We ran BEEF-vdW on ordered Zr₀.₅Ti₀.₅Zn₂ (space group F4̄3m, cubic) (+2.25% equibiaxial strain in (001)) and found that its magnetic moment is 0.40 Bohr magnetons per atom. When VMo₂S₅Se (space group P3m1, trigonal) (in the WMo₂S₅Se lattice) is calculated with r2SCAN, the magnetic moment is 0.11 Bohr magnetons per atom. When BaIr (space group R3̄m, rhombohedral) (pressure: 2 GPa) is calculated with PBEsol (remark: doubtful), the magnetic moment is 0.19 Bohr magnetons per atom. When MnGa (space group P2₁3, cubic) is calculated with HISS, the magnetic moment is 2.08 Bohr magnetons per atom.